Calculated properties

r²SCAN+U gives V2AsO6 [Pc, No. 7] a density of 5.19 g/cm³ and an energy above competing phases of -10 meV/atom. r²SCAN+rVV10 predicts that tainiolite (KLiMg2Si4O10F2) has a density of 2.91 g/cm³ and a cohesive energy of 5.94 eV/atom. Experiment gives it a density of 2.82 g/cm³ (taeniolite). r2SCAN gives ScMgNi5 [P3m1, No. 156] a density of 6.70 g/cm³, an energy above competing phases of 12 meV/atom, a cohesive energy of 4.46 eV/atom and a states at Fermi level of 0.70 per eV per atom. r2SCAN predicts that Na5BO4 [I222, No. 23] has a density of 2.61 g/cm³, an energy above competing phases of 111 meV/atom and a cohesive energy of 4.09 eV/atom. r2SCAN gives Ti2VCoZnSi [P-4m2] a density of 6.07 g/cm³, an energy above competing phases of 125 meV/atom, a cohesive energy of 4.56 eV/atom and a states at Fermi level of 0.32 per eV per atom. r²SCAN+U predicts that Ni2WO6 [P-3] has a density of 6.10 g/cm³ and an energy above competing phases of 89 meV/atom. r²SCAN+rVV10 predicts that CuHg3AlO5 [Pc, No. 7] has a density of 9.60 g/cm³, an energy above competing phases of 25 meV/atom and a cohesive energy of 3.64 eV/atom. r2SCAN gives PdTaBO6 [P2/m, No. 10] a density of 7.11 g/cm³, an energy above competing phases of 87 meV/atom and a cohesive energy of 5.94 eV/atom.